First-principles data

Formula  Case  Method  Remark  C_Q (e²qQ/h) of ⁷¹Ga [MHz]
amorphous indium gallium oxide with an atomic In:Ga ratio of 1:1  Ga atom (bonded to 4 O; to 5 O without the defect; 2.17 Å from the defect) at an O vacancy (charge +2; the missing O was bonded to 3 Ga; nearest metals Ga at 2.2 Å, Ga at 2.2 Å, Ga at 2.8 Å, Ga at 2.9 Å and Ga at 3.5 Å)  LAK on r2SCAN geometries  such values missed their lab check; a learned potential made the glass  -10.5
amorphous indium gallium oxide with an atomic In:Ga ratio of 1:5  Ga atom (bonded to 5 O; 3.38 Å from the defect) at an O vacancy holding one H (charge -1; as H on metal; the missing O was bonded to 1 In and 2 Ga; nearest metals Ga at 1.4 Å, Ga at 1.6 Å, In at 2.4 Å, Ga at 2.8 Å and Ga at 3.4 Å)  LAK on r2SCAN geometries  such values missed their lab check; a learned potential made the glass; metals trap two of the electrons, and in HSE06 such forms are almost never as stable as charge +1  -16.6